First-principles data

compound; space group; method; result
rhombohedral BaMgS2; R-3m, rhombohedral; r2SCAN+rVV10; E_f -1.93 eV per atom
trigonal Ra2BaTeS2; P-3m1, trigonal; r2SCAN+rVV10; volume 38.0 Å³ per atom
trigonal KNiO2; P3121, trigonal; r2SCAN+U; E_f -1.14 eV per atom
KZn4As3; P4/mmm; r2SCAN+rVV10; volume 21.3 Å³ per atom
orthorhombic Li2BaP2O7; Cmm2, orthorhombic; DD-r2SCANH with spin-orbit coupling; bandgap difference (lowest direct − fundamental, DD-r2SCANH) 0.43 eV
rhombohedral LiHfNS; R-3m, rhombohedral; r2SCAN; "D_calc 6.82 g/cm³; energy above the lowest-energy combination of other phases 52 meV atom⁻¹; cohesion energy 5.68 eV per atom"
monoclinic Eu8Cl15F; Pm, monoclinic; r2SCAN+rVV10; "maximum atomic magnetic moment μ_max 6.88 Bohr magnetons; saturation magnetization 1.11 T; energy by which FM order is favored over the best competing order 1 meV per magnetic atom"
monoclinic LiCaC2N; Cm, monoclinic; r2SCAN; E_f -0.52 eV per atom